First-principles data

Calculations on orthorhombic AlAuSe2 [Pmn2_1, #31] (uniaxially strained by -1.2% along [100]) with PBE0@PBE (remark: doubtful: the step to a band edge, which was taken from another method's bands, may not hold here) yield a calculated band gap of 1.6 eV.